Calculated properties

GFN1-xTB (tight binding) run on Ag3CuCl4 (I-42m) finished: arithmetic mean of the Voigt and Reuss shear moduli = 6.50 GPa, E_Hill = 18.64 GPa, C11 = 51.80 GPa, C12 = 43.84 GPa, C13 = 43.56 GPa
PET-OMAD-S (machine-learned potential) run on ordered Ga0.125Al0.875Sb (No. 156) finished: arithmetic mean of the Voigt and Reuss shear moduli = 26.61 GPa, E_Hill = 68.02 GPa, C11 = 87.89 GPa, C12 = 34.99 GPa, C13 = 27.80 GPa, C33 = 103.5 GPa
PET-OMat-S (machine-learned potential) run on LaGa2Si2 (No. 164) finished: arithmetic mean of the Voigt and Reuss shear moduli = 36.62 GPa, E_Hill = 91.88 GPa, C11 = 108.6 GPa, C12 = 37.64 GPa, C13 = 40.62 GPa, C33 = 106.2 GPa
EAM (force field) run on CoCuAg8 (No. 65) (remark: not the ground state) finished: arithmetic mean of the Voigt and Reuss shear moduli = 35.88 GPa, E_Hill = 97.29 GPa, polycrystalline Poisson's ratio ν (Hill average) = 0.356, v_L (polycrystal) = 3.971 km s⁻¹, shear sound speed (polycrystalline) = 1.879 km s⁻¹, Θ_D (elastic) = 249.3 K
GGA-PBEsol run on Al4GaN5 (R-3m) finished: arithmetic mean of the Voigt and Reuss shear moduli = 206.6 GPa, E_Hill = 488.9 GPa, C11 = 588.6 GPa, C12 = 117.5 GPa, C13 = 65.67 GPa
PET-MAD-S 1.6 (machine-learned potential) run on HfCu2Zn (No. 123) finished: arithmetic mean of the Voigt and Reuss shear moduli = 43.13 GPa, E_Hill = 115.6 GPa, C11 = 173.2 GPa, C12 = 72.77 GPa, C13 = 113.7 GPa, C33 = 142.3 GPa
PET-OMat-S (machine-learned potential) run on In2BiSe (R-3m) finished: arithmetic mean of the Voigt and Reuss shear moduli = 8.79 GPa, E_Hill = 24.70 GPa, C11 = 57.06 GPa, C12 = 35.80 GPa, C13 = 37.45 GPa, C33 = 56.22 GPa
PET-OMAD-S+D3(BJ) (machine-learned potential) run on CsKCa2P2 (No. 99) finished: arithmetic mean of the Voigt and Reuss shear moduli = 10.16 GPa, E_Hill = 27.07 GPa, C11 = 47.47 GPa, C12 = 11.17 GPa, C13 = 20.23 GPa, C33 = 43.24 GPa
SevenNet-l3i5 (machine-learned potential) run on CaCdSe2 (No. 166) finished: arithmetic mean of the Voigt and Reuss shear moduli = 21.44 GPa, E_Hill = 57.25 GPa, C11 = 89.52 GPa, C12 = 45.43 GPa, C13 = 40.94 GPa, C33 = 88.54 GPa
MACE-MPA-0 (machine-learned potential) run on TiVCN (No. 99) finished: arithmetic mean of the Voigt and Reuss shear moduli = 164.0 GPa, E_Hill = 408.3 GPa, C11 = 523.4 GPa, C12 = 226.7 GPa, C13 = 120.7 GPa, C33 = 445.0 GPa
PET-OMat-S (machine-learned potential) run on MgYCu2Ga2 (No. 164) finished: arithmetic mean of the Voigt and Reuss shear moduli = 43.33 GPa, E_Hill = 109.5 GPa, C11 = 156.6 GPa, C12 = 59.53 GPa, C13 = 43.85 GPa, C33 = 104.5 GPa
PET-OMat-S (machine-learned potential) run on PbMgCd2Zn2Se6 (No. 8) finished: arithmetic mean of the Voigt and Reuss shear moduli = 13.95 GPa, E_Hill = 37.07 GPa, highest Gamma-point phonon wavenumber of the calculated cell = 283.7 cm⁻¹, polycrystalline Poisson's ratio ν (Hill average) = 0.328, v_L (polycrystal) = 3.214 km s⁻¹, shear sound speed (polycrystalline) = 1.624 km s⁻¹